With HSE06 on r²SCAN+rVV10 geometries, we obtain for a free-standing HfO₂ slab (parent phase: polar orthorhombic Pca21, orientation: (001), cation layers: 8) (c-axis polarization, per 26 Å² cell: 1 extra OH⁻ on the positive side, 1 extra H⁺ on the negative side) (remark: not checked against measurements; sensitive to the arrangement of H; the k-mesh can miss a band edge) an IE (positive polar face) of 7.54 eV, an IP (P⁻ surface) of 7.13 eV, an electron affinity (positive polarization face) of 2.52 eV, an E_vac − E_CBM at the negative polar face of 2.11 eV and a computed band-gap energy (counting any surface states) of 5.0 eV.
Calculations on a (111)-cut slab of cubic ZrO₂ (P4̄3m) with 5 cationic layers and vacuum on both sides (at +3% biaxial strain, bare, held to its symmetry) with r²SCAN+rVV10 (remark: not checked against measurements; keeps its phase only while its symmetry is held; the k-mesh can miss a band edge) yield an IE (positive polar face) of 6.66 eV, an IP (P⁻ surface) of 6.57 eV, an electron affinity (positive polarization face) of 2.79 eV, an E_vac − E_CBM at the negative polar face of 2.71 eV and a computed band-gap energy (counting any surface states) of 3.9 eV.
Calculations on a vacuum-separated Hf₀.₅Zr₀.₅O₂ (010) slab containing 6 cation layers and constructed from the monoclinic structure (space group P21/c) (alternately stacked Hf and Zr planes, 2 F replacing one O at a coverage of 1 substitution(s) per 27 Å² cell on each face) with r²SCAN+rVV10 (remark: the same calculation in HSE06 missed its lab check; the k-mesh can miss a band edge) yield an ionization energy from the bulk VBM at the surface with the higher vacuum level of 8.28 eV and an ionisation energy I from bulk E_v at the face with lower E_vac of 8.01 eV.
Calculations on a freestanding anatase-phase (I41/amd) TiO₂ nanosheet with (001) faces and 6 cation layers ((2×2) surface cell of 57 Å², 3 H₂O adsorbed per side) with r²SCAN+rVV10 (remark: not checked against measurements; sensitive to the arrangement of H; the k-mesh can miss a band edge) yield a mean ionization potential (IP) of the top and bottom surfaces of 7.07 eV, an electron affinity averaged over both surfaces of 4.53 eV and a computed band-gap energy (counting any surface states) of 2.5 eV.